Computed values

r2SCAN run on InGaZnO4 in the amorphous phase, In atom (bonded to 5 O and 1 H; to 6 O without the defect; 1.91 Å from the defect) at an O vacancy holding one H (charge -1; as H on metal; the missing O was bonded to 1 In, 1 Ga and 1 Zn; nearest metals Zn at 2.0 Å, In at 2.1 Å, Ga at 2.2 Å, Ga at 2.6 Å and Ga at 2.9 Å) (remark: not checked against measurements; a learned potential made the glass; it may ionize in a larger cell; metals trap two of the electrons, and in HSE06 such forms are almost never as stable as charge +1; without the cell's charged background, about 0.2 eV higher per unit of positive charge; with the core hole its sign may differ) finished: initial-state In 1s core-level shift (CLS) from the mean In binding energy in the defect-free film = -0.13 eV, In 1s BE shift (initial state only, same atom, defective minus pristine) = 0.13 eV